Computed values

PBEsol gives monoclinic YNaGe2S4 in P2/m (remark: doubtful) a hole effective mass mh* harmonically averaged over directions of 0.566 m0. EV93 gives La4SiGeBr4 in P2/m (remark: doubtful) a hole effective mass mh* harmonically averaged over directions of 0.973 m0. revTPSS predicts that orthorhombic BaTiO3 in Amm2 (+1.5% shear strain between [010] and [100]) (remark: doubtful: this method may have relaxed the cell to another structure than the given one) has a hole effective mass mh* harmonically averaged over directions of 1.147 m0 and a strain energy of 0.982 meV atom⁻¹. PBEsol predicts that trigonal Mg3Cd2HgSe6 in P3m1 has a hole effective mass mh* harmonically averaged over directions of 0.270 m0, a GH of 14.31 GPa, a VRH-averaged elastic modulus E of 39.15 GPa, an elastic stiffness constant C11 of 70.61 GPa and an elastic stiffness constant C12 of 42.98 GPa. r2SCAN+D3(BJ) predicts that orthorhombic C2N2Te3 in Pnma (+3.6% biaxial strain in the (100) plane) (remark: doubtful) has a hole effective mass mh* harmonically averaged over directions of 1.553 m0. r²SCAN gives tetragonal Na2TlNbO4 in I-42m (+2% biaxial strain in the (110) plane) a hole effective mass mh* harmonically averaged over directions of 2.346 m0, a strain energy of 1.687 meV atom⁻¹ and a mean biaxial stress (tension positive) of 0.934 GPa. PBEsol predicts that Mg2CdS2Te in Cmc21 (+3% biaxial strain in the (001) plane) (remark: doubtful) has a hole effective mass mh* harmonically averaged over directions of 1.301 m0. mTASK gives tetragonal Pb4Hf3O10 in I4/mmm a hole effective mass mh* harmonically averaged over directions of 0.681 m0. rVV10 gives C12H8AgN5O3 in C2 (at 4 GPa) a hole effective mass mh* harmonically averaged over directions of 3.634 m0. PBEsol predicts that Sn2Pb2SSe3 in P3m1 has a hole effective mass mh* harmonically averaged over directions of 0.214 m0. PBEsol predicts that monoclinic Fe2Te3O12 in P21/c (remark: not the ground state) has a hole effective mass mh* harmonically averaged over directions of 1.616 m0, a GH of 20.67 GPa, a VRH-averaged elastic modulus E of 50.71 GPa, a maximum local spin moment of 3.833 Bohr magnetons, a Voigt-Reuss-Hill Poisson ratio ν_VRH of 0.227 and a polycrystalline longitudinal sound velocity of 3.639 km s⁻¹. PBEsol gives 6H-ZnS in P63mc a hole effective mass mh* harmonically averaged over directions of 0.388 m0. Experiment gives ZnS (phase not stated) a hole mass of 0.57 m_e (average weighted mass). r²SCAN gives tetragonal Cu2AgInTiSe4 in P-42m a hole effective mass mh* harmonically averaged over directions of 1.221 m0. N12 predicts that monoclinic Ba8Te3SeH8 in C2/m (remark: doubtful) has a hole effective mass mh* harmonically averaged over directions of 0.778 m0. PBEsol gives monoclinic Sr2SnO4 in P21/c (remark: doubtful) a hole effective mass mh* harmonically averaged over directions of 3.008 m0. r²SCAN predicts that Rb2PbCl4 in C2/m has a hole effective mass mh* harmonically averaged over directions of 2.067 m0. HSE06+D3(BJ) predicts that C4Br4S3 in P-1 (on the lattice of C4Cl4S3) (remark: doubtful) has a hole effective mass mh* harmonically averaged over directions of 2.525 m0. LDA predicts that GaAlP2 in P3m1 (+2% biaxial strain in the (0001) plane, other dimensions held) has a hole effective mass mh* harmonically averaged over directions of 0.379 m0, a strain energy of 10.57 meV atom⁻¹ and a mean biaxial stress (tension positive) of 4.122 GPa. PBEsol gives tetragonal Li2MnSiSe4 in I-42m (remark: doubtful) a hole effective mass mh* harmonically averaged over directions of 0.715 m0. PBEsol predicts that rhombohedral Cd3Mg2SSe4 in R3m has a hole effective mass mh* harmonically averaged over directions of 0.322 m0. r2SCAN+D3(BJ) gives InAlTeS2 in Cm a hole effective mass mh* harmonically averaged over directions of 0.522 m0. r²SCAN gives BeHg2Zn2Se5 in R3m a hole effective mass mh* harmonically averaged over directions of 0.190 m0, a GH of 21.18 GPa, a VRH-averaged elastic modulus E of 56.71 GPa, an elastic stiffness constant C11 of 81.56 GPa and an elastic stiffness constant C12 of 43.08 GPa. TPSS gives orthorhombic MgSnPSb in I212121 (on the lattice of MgSnPAs) a hole effective mass mh* harmonically averaged over directions of 0.212 m0. PBEsol predicts that Lu2Pt2O7 in Fd-3m has a hole effective mass mh* harmonically averaged over directions of 1.342 m0 and a median energy of optical transitions of 5.405 eV. r²SCAN predicts that trigonal CoTeBr in P3m1 has a hole effective mass mh* harmonically averaged over directions of 1.609 m0. HSE06 gives trigonal SrGaSiH in P3m1 (remark: doubtful: two programs disagree under PBEsol) a hole effective mass mh* harmonically averaged over directions of 1.166 m0. r2SCAN+D3(BJ) gives triclinic C22H12N2O2S in P-1 (at 1.5 GPa) (remark: doubtful) a hole effective mass mh* harmonically averaged over directions of 4.971 m0. PBEsol gives orthorhombic Mg2NiO3 in Immm (remark: doubtful) a hole effective mass mh* harmonically averaged over directions of 1.472 m0. HLE16 gives trigonal Hf4ZrS6Se4 in P3m1 a hole effective mass mh* harmonically averaged over directions of 0.409 m0. PBEsol gives monoclinic BaLaNiSbO6 in Cm (remark: doubtful) a hole effective mass mh* harmonically averaged over directions of 1.715 m0. mBJ gives rhombohedral Sc3AlO6 in R3 (at 9 GPa) (remark: doubtful) a hole effective mass mh* harmonically averaged over directions of 1.732 m0. MVS gives trigonal Pb2CdBeS4 in P3m1 (on the lattice of Pb2CdBeSe4) a hole effective mass mh* harmonically averaged over directions of 1.897 m0.